Simulation summary

compound	system	functional	Wiberg bond index of the Si–N bond to the leaving group	charge of the central Si in Knizia's intrinsic atomic orbital scheme [e]	IAO charge on the leaving N [e]
fourth transition state in the aqueous cleavage of the Si-N bond of Si(NH2)2(OH)-NHSiH3 (a cluster model of silicon nitride) by water	1 further explicit water, in pure water, associative path; at this point: Si-N breaks	ωB97M-V/SMD//B3LYP-D4	0.20	1.77	-0.97